Calculated properties

monoclinic Ni2CuZn (C2/m, no. 12), at the lattice parameters of Ir2CuZn by LDA (VWN) → near-Fermi-level density of states (DOS, window half-width ≈ 0.2 eV) 0.879 states/eV per atom, average band velocity magnitude at E_F 3.390 10⁵ m/s, largest atomic spin magnetic moment 0.000 μ_B
cubic ZrV4Hf (F-43m, no. 216) by HSE06 → near-Fermi-level density of states (DOS, window half-width ≈ 0.2 eV) 1.667 states/eV per atom
rhombohedral Si2Se3 (R-3m, no. 166) by LDA → near-Fermi-level density of states (DOS, window half-width ≈ 0.2 eV) 0.307 states/eV per atom
GaTe (R-3m), on the lattice of GaSe by rev-vdW-DF2 → near-Fermi-level density of states (DOS, window half-width ≈ 0.2 eV) 0.058 states/eV per atom
orthorhombic InCu (Pmma, no. 51) by mBEEF → near-Fermi-level density of states (DOS, window half-width ≈ 0.2 eV) 0.249 states/eV per atom, average band velocity magnitude at E_F 10.23 10⁵ m/s
tetragonal Si3C2Ge (I-4m2, no. 119) by PBEsol → near-Fermi-level density of states (DOS, window half-width ≈ 0.2 eV) 0.197 states/eV per atom, direction-averaged Drude plasma frequency 4.771 eV, basal-plane Drude plasma energy ħω_p 5.631 eV, Drude plasma energy ħω_p along the c axis 2.207 eV, orientationally averaged ρλ figure of merit 18.03 10⁻¹⁶ Ω m², ρ_0λ within the basal plane 13.06 10⁻¹⁶ Ω m²
orthorhombic HfNbGe2 (Imm2, no. 44), at the lattice parameters of HfMoGe2 by LDA → near-Fermi-level density of states (DOS, window half-width ≈ 0.2 eV) 0.929 states/eV per atom, average band velocity magnitude at E_F 2.210 10⁵ m/s
tetragonal Mn3Si4 (I4/mmm, no. 139) by LDA → near-Fermi-level density of states (DOS, window half-width ≈ 0.2 eV) 0.643 states/eV per atom
Ca4TeSI2 (P2/m), on the lattice of Ba4TeSI2 by r2SCAN → near-Fermi-level density of states (DOS, window half-width ≈ 0.2 eV) 0.509 states/eV per atom
tetragonal Re2CoZn (P4mm, no. 99), at the lattice parameters of Mn2CoZn by PBEsol → near-Fermi-level density of states (DOS, window half-width ≈ 0.2 eV) 0.764 states/eV per atom, average band velocity magnitude at E_F 3.531 10⁵ m/s
tetragonal LaRh2Si2N (I4/mmm, no. 139) by r²SCAN+SOC → near-Fermi-level density of states (DOS, window half-width ≈ 0.2 eV) 0.335 states/eV per atom
cubic FeTaF6 (Fm-3m, no. 225) by r²SCAN+rVV10 → near-Fermi-level density of states (DOS, window half-width ≈ 0.2 eV) 0.604 states/eV per atom, spin polarisation in the vicinity of the Fermi level -100 %, largest atomic spin magnetic moment 3.473 μ_B
rhombohedral FeMnO3 (R-3, no. 148) by PBEsol → near-Fermi-level density of states (DOS, window half-width ≈ 0.2 eV) 0.346 states/eV per atom, spin polarisation in the vicinity of the Fermi level -97.83 %, shear modulus (VRH average) 73.10 GPa, Young's modulus (Voigt–Reuss–Hill average) 193.5 GPa, elastic constant C11 297.9 GPa, elastic constant C12 109.2 GPa
rhombohedral tantalum disulfide (R-3m, no. 166), biaxially strained by -2.4% in the (0001) plane, cell otherwise fixed by rVV10 → near-Fermi-level density of states (DOS, window half-width ≈ 0.2 eV) 0.476 states/eV per atom, average band velocity magnitude at E_F 5.420 10⁵ m/s, energy relative to the unstrained structure 14.34 meV atom⁻¹, direction-averaged in-plane stress σ_ip (positive for tension) -4.979 GPa
Sr2Ru4Ge2AsP (Amm2) by HSE06 (remark: doubtful) → near-Fermi-level density of states (DOS, window half-width ≈ 0.2 eV) 0.323 states/eV per atom
tetragonal LaAgTe (P4/nmm, no. 129), -0.75% uniaxial deformation along [100] by PBEsol → near-Fermi-level density of states (DOS, window half-width ≈ 0.2 eV) 0.265 states/eV per atom, energy relative to the unstrained structure 0.189 meV atom⁻¹, σ_uniaxial (tensile > 0) -0.269 GPa